First-principles data

Task: estimate the DFT-HSE06 result for NbMo2Pt2Si6 (space group Cm).
Answer: electronic density of states near the Fermi level (within about 0.4 eV) 0.355 states/eV per atom